Computed values

- hexagonal Cu2 In1 Y1 (P6₃/mmc): r2SCAN CIE L* 72, CIELAB a* (+ red, − green) -3, color parameter b* -1, C* (CIELAB color) 3
- Ca2Rh3ZnAs4 (P-4m2): r2SCAN CIE L* 72, CIELAB a* (+ red, − green) 1, color parameter b* 14, C* (CIELAB color) 14
- tetragonal Ag1 Ga9 Mg2 (P4/mmm): r2SCAN CIE L* 94, CIELAB a* (+ red, − green) 2, color parameter b* 1, C* (CIELAB color) 2
- monoclinic As3 Ge1 S2 Sc6 (C2/m): r2SCAN CIE L* 68, CIELAB a* (+ red, − green) -1, color parameter b* 0.00, C* (CIELAB color) 1
- cubic Ga2 Ni1 Ru1 (Fm3̄m): r2SCAN CIE L* 76, CIELAB a* (+ red, − green) -1, color parameter b* 8, C* (CIELAB color) 8
- orthorhombic Ca2 In5 Sn1 (Pbam): r2SCAN CIE L* 92, CIELAB a* (+ red, − green) 0.00, color parameter b* 1, C* (CIELAB color) 1
- VGaAl2 (I4/mmm): r2SCAN CIE L* 80, CIELAB a* (+ red, − green) -2, color parameter b* 1, C* (CIELAB color) 2
- Zr3Rh2CuAl3 (P-62m): r2SCAN CIE L* 81, CIELAB a* (+ red, − green) -2, color parameter b* 4, C* (CIELAB color) 4
- LaCu2Si2 (I4/mmm): r2SCAN CIE L* 74, CIELAB a* (+ red, − green) -1, color parameter b* 0.00, C* (CIELAB color) 1
- orthorhombic Sc1 Y1 Zn1 (Pnma): r2SCAN CIE L* 76, CIELAB a* (+ red, − green) 1, color parameter b* 0.00, C* (CIELAB color) 1
- cubic ordered In₀.₈₇₅Ga₀.₁₂₅ (Fm3̄m): r2SCAN CIE L* 96, CIELAB a* (+ red, − green) 1, color parameter b* -1, C* (CIELAB color) 1
- monoclinic S2 Sc5 Se5 (C2/m): r2SCAN CIE L* 61, CIELAB a* (+ red, − green) -1, color parameter b* -11, C* (CIELAB color) 11
- fluorite-type PuH₂: r2SCAN CIE L* 63, CIELAB a* (+ red, − green) 10, color parameter b* 10, C* (CIELAB color) 14
- La2Pt3Ga2 (Cmcm): r2SCAN CIE L* 71, CIELAB a* (+ red, − green) 8, color parameter b* -3, C* (CIELAB color) 9
- cubic Co1 Sb1 Sc1 (F4̄3m): r2SCAN CIE L* 69, CIELAB a* (+ red, − green) 2, color parameter b* -3, C* (CIELAB color) 3
- monoclinic Pd2 Pt8 Zn1 (C2/m): r2SCAN CIE L* 89, CIELAB a* (+ red, − green) 0.00, color parameter b* 4, C* (CIELAB color) 4
- tetragonal Ge1 La1 Ni2 Sn1 (P4/nmm): r2SCAN CIE L* 73, CIELAB a* (+ red, − green) 1, color parameter b* 7, C* (CIELAB color) 7
- tetragonal Co1 La1 Ni1 Si2 (I4̄m2): r2SCAN CIE L* 69, CIELAB a* (+ red, − green) 4, color parameter b* 0.00, C* (CIELAB color) 4
- RhAg3Zn4 (P4/mmm): r2SCAN CIE L* 86, CIELAB a* (+ red, − green) 1, color parameter b* 14, C* (CIELAB color) 14
- trigonal O2 Se1 Yb2 (P3̄m1): r2SCAN CIE L* 40, CIELAB a* (+ red, − green) 4, color parameter b* -4, C* (CIELAB color) 5
- ScHf2Al6 (P6/mmm): r2SCAN CIE L* 75, CIELAB a* (+ red, − green) 3, color parameter b* -4, C* (CIELAB color) 5
- cubic Er1 Mn1 Ni4 (F4̄3m): r2SCAN CIE L* 84, CIELAB a* (+ red, − green) 0.00, color parameter b* 8, C* (CIELAB color) 9
- tetragonal C1 Ca1 Fe2 Ga2 (P4/mmm): r2SCAN CIE L* 72, CIELAB a* (+ red, − green) 1, color parameter b* -4, C* (CIELAB color) 4
- monoclinic Ru1 S8 Ti4 (C2/m): r2SCAN CIE L* 68, CIELAB a* (+ red, − green) -4, color parameter b* 2, C* (CIELAB color) 5
- RhAg2Ga8 (C2/m): r2SCAN CIE L* 87, CIELAB a* (+ red, − green) -1, color parameter b* 1, C* (CIELAB color) 1
- YScP (I4/mmm): r2SCAN CIE L* 66, CIELAB a* (+ red, − green) 4, color parameter b* 2, C* (CIELAB color) 4
- Y2NbRh5Zn2 (P4/mbm): r2SCAN CIE L* 78, CIELAB a* (+ red, − green) 1, color parameter b* 8, C* (CIELAB color) 8
- hexagonal Co7 W1 (P6̄m2): r2SCAN CIE L* 84, CIELAB a* (+ red, − green) 1, color parameter b* -1, C* (CIELAB color) 1
- Zr7Bi2 (P-62m): r2SCAN CIE L* 78, CIELAB a* (+ red, − green) 2, color parameter b* 5, C* (CIELAB color) 5
- hexagonal Al7 Rh5 Sc6 (P6₃/mcm): r2SCAN CIE L* 77, CIELAB a* (+ red, − green) 2, color parameter b* 6, C* (CIELAB color) 7
- orthorhombic Al4 La1 Rh1 (Cmcm): r2SCAN CIE L* 81, CIELAB a* (+ red, − green) -2, color parameter b* 4, C* (CIELAB color) 5
- tetragonal O1 Sn2 Sr2 Y2 (I4/mmm): r2SCAN CIE L* 70, CIELAB a* (+ red, − green) -7, color parameter b* -1, C* (CIELAB color) 7